HfMoSn2S8 (space group C2/m), -0.75% biaxial strain in the (010) plane; r²SCAN; frequency of the lowest Γ-point optical mode (negative values denote imaginary frequencies) -78.13 cm^-1
Mo$_2$CSi (space group P6$_3$/mmc), on the lattice of Ti2CSi; r²SCAN; frequency of the lowest Γ-point optical mode (negative values denote imaginary frequencies) 66.26 cm^-1